DFT results

r2SCAN on HSE06 geometries gives the Mg_Si–Mg_Si center in 4H-SiC (P63mc, No. 186) (4H polytype, charge -1, spin 3/2, on the hexagonal site of Si and the quasi-cubic site of Si, about C1 symmetry, nucleus: Mg with 4 C at 2.05 to 2.15 Å, part of the defect, 2.09 Å from the atom with the most spin) (remark: the isotropic part lacks core polarization) an isotropic ²⁵Mg hyperfine coupling a of 2.21 MHz and an axial ²⁵Mg hyperfine coupling b (A∥ = a + 2b) of -0.89 MHz.
PBEsol on HSE06 geometries gives Ga on Mg's site next to N on O's site in MgO (Fm-3m) (charge +1, spin 1/2, about C2v symmetry, nucleus: Mg with 5 O at 2.04 to 2.13 Å and 1 N at 2.17 Å, 2.17 Å from the atom with the most spin, mean of 4 alike) (remark: the isotropic part lacks core polarization) an isotropic ²⁵Mg hyperfine coupling a of 0.38 MHz and an axial ²⁵Mg hyperfine coupling b (A∥ = a + 2b) of -0.81 MHz.
r2SCAN on HSE06 geometries gives the V_O–Mg_Ti center in rutile TiO2 (charge -1, spin 1/2, about C1 symmetry, nucleus: Mg with 5 O at 1.95 to 2.04 Å, part of the defect, 3.38 Å from the atom with the most spin) (remark: the isotropic part lacks core polarization) an isotropic ²⁵Mg hyperfine coupling a of 0.00 MHz and an axial ²⁵Mg hyperfine coupling b (A∥ = a + 2b) of -0.07 MHz.